Calculated properties

monoclinic CdMg2S2Se in Cm, No. 8; PET-OMAD-S (machine-learned potential); compression modulus: 53 GPa
rhombohedral Sc3IrO in R-3c, No. 167; SevenNet-0 (machine-learned potential); compression modulus: 105 GPa
tetragonal YScIn2N4 in P4mm, No. 99; GGA-PBEsol; compression modulus: 178 GPa
orthorhombic Ga2Al2P3As in Cmm2, No. 35; PET-OMat-S+D3(BJ) (machine-learned potential); compression modulus: 80 GPa
ZrScTi2Ni8Al4 in I4/mmm; PET-OMat-S (machine-learned potential); compression modulus: 152 GPa
Cu2LaSbO2SSe in Imm2; SevenNet-l3i5+D3(BJ) (machine-learned potential); compression modulus: 87 GPa
monoclinic La3Mo2WN6 in C2/m, No. 12; HSE; compression modulus: 198 GPa
KLiHgF6 in P312; vdW-DF-cx; compression modulus: 24 GPa